Task: estimate the HISS result for the monoclinic NiGeP3(010) surface [Cc] (10.6 Å film).
Answer: vacuum work function 4.76 eV

Task: estimate the HSE result for a (101) thin film of BaCo2N2 (about 8 Å thick (on the ordered crystal's own axes)).
Answer: vacuum work function 3.57 eV

Q: What does v2-sregTM give for the (100) surface of SrMg2SnSi [I4mm] (4.6 Å film)?
A: The vacuum work function is 3.16 eV.

Task: estimate the HSE result for the monoclinic Ba3Zn2Ge4(110) surface [C2/m] (8.2 Å film).
Answer: vacuum work function 2.99 eV

Q: What does GGA-PBEsol give for the tetragonal Pd2Au2Bi(100) surface [P4/mbm] (14.5 Å film)?
A: The vacuum work function is 4.88 eV.

Q: What does EV93 give for the (100) surface of V2O3 [C2/m] (19.9 Å film)?
A: The vacuum work function is 4.31 eV.
When V2O3 (R-3c) is measured, the work function is 4.9 eV (average for clean surface).

Q: What does HSE give for the (010) surface of NbW4Mo [Amm2] (4.7 Å film)?
A: The vacuum work function is 3.85 eV.

Q: What does r²SCAN give for the monoclinic SrIrCuO5(010) surface [C2/c] (9.4 Å film)?
A: The vacuum work function is 5.06 eV.

Task: estimate the GGA-PBEsol result for the trigonal Ge3Si2C(11-20) surface [P3m1] (5.6 Å film).
Answer: vacuum work function 4.69 eV

Q: What does r²SCAN give for the orthorhombic V11Cr(010) surface [Cmmm] (18.8 Å film)?
A: The vacuum work function is 4.89 eV.

Task: estimate the mBEEF result for the hexagonal Hf2AlB6(10-10) surface [P6/mmm] (9.2 Å film).
Answer: vacuum work function 4.40 eV

Q: What does HSE give for the (110) surface of Mg3Zn2Sn [P4/mmm] (7.0 Å film)?
A: The vacuum work function is 4.00 eV.

Q: What does TM give for the (10-10) surface of HfNiAuAl [P-3m1] (11.0 Å film)?
A: The vacuum work function is 4.00 eV.

Q: What does HSE give for the monoclinic NbPd(100) surface [C2/m] (13.6 Å film)?
A: The vacuum work function is 4.20 eV.

Q: What does GGA-PBEsol give for the (10-10) surface of Hf2Pd3In [P-3m1] (4.0 Å film)?
A: The vacuum work function is 4.06 eV.

Task: estimate the HSE result for the tetragonal PuIn(110) surface [P4/mmm] (8.8 Å film).
Answer: vacuum work function 3.63 eV

Q: What does r²SCAN give for the (010) surface of Co4Pt3Ni [Immm] (7.5 Å film)?
A: The vacuum work function is 4.86 eV.

Task: estimate the r²SCAN result for the orthorhombic HfTa5Mo6(001) surface [Immm] (6.8 Å film).
Answer: vacuum work function 4.79 eV

Task: estimate the SCAN result for the (100) surface of HfTiB4 [I-4m2] (4.8 Å film).
Answer: vacuum work function 4.83 eV

Task: estimate the r²SCAN result for the trigonal Ni2AgIn2(10-10) surface [P-3m1] (11.2 Å film).
Answer: vacuum work function 4.31 eV

Task: estimate the HSE result for the rhombohedral Ni2AuSn4(11-20) surface [R-3m] (8.4 Å film).
Answer: vacuum work function 4.60 eV

Task: estimate the r²SCAN+SOC result for the tetragonal TiWN(110) surface [I41md] (6.0 Å film).
Answer: vacuum work function 3.63 eV

Task: estimate the r²SCAN result for the (10-11) surface of Ta6V7 [R-3m] (8.5 Å film).
Answer: vacuum work function 4.05 eV

Q: What does GGA-PBEsol give for the (110) surface of VWCr2 [Fm-3m] (4.2 Å film)?
A: The vacuum work function is 4.72 eV.